When Cu2InGaO4 [P2/m] (-3% uniaxial strain along [100]) is calculated with PBEsol+D3(BJ), the CBM effective mass is 0.48 m_e.